Calculated properties

At the DFT-PBEsol level, lanthanum and gadolinium co-doped monoclinic HfO2 (P21/c) on 6.25% and 6.25% of cation sites respectively, with 3.12% of O sites vacant for charge compensation (unstressed, disorder represented by a single Hf28La2Gd2O62 quasirandom cell) shows a mean static permittivity (at fixed strain) of 19.6, a lowest principal static permittivity (at fixed strain) of 16.7, a middle principal static permittivity (at fixed strain) of 20.4 and a highest principal static permittivity (at fixed strain) of 21.6.
At the transition-state theory on HSE06-D3(BJ)//r²SCAN+rVV10 level, MoO2Cl2 adsorbed on a full inhibitor layer of bis(dimethylamino)dimethylsilane (bound by SiMe2(NMe2)2 + H* → SiC4H12N* + C2H7N; 3.1 per nm²), less one molecule per cell, on a-Ta2O5 (4.7 OH/nm²) (1.27 nm² supercell) (remark: not checked against measurements; a better pose may have been missed; one patch of a glass that a learned potential made; the slab has a lower form; with estimated vibrations) shows a log10 of the rate constant of molecular desorption in s⁻¹ (250 °C) of 12.3.
According to RPBE//rev-vdW-DF2, the dissociation of adsorbed CHC into adsorbed C2 and H on CN-precovered Ru(0001) (3.9 CN per nm²) (surface cell area 1.02 nm²) has an activation barrier from the adsorbed reactant of 1.45 eV, a reverse activation barrier from the separately adsorbed products of 0.60 eV and an energy of the transition state less that on the clean surface, both relative to the gas of 0.71 eV.
According to r²SCAN on HSE06 geometries, O on C's site in C (Fd-3m) (charge -1, spin 1/2, about Cs symmetry, nucleus: C with 3 C at 1.46 to 1.48 Å, 2.94 Å from the atom with the most spin) has a net spin on the atom (in its Voronoi cell) of 0.187 electrons.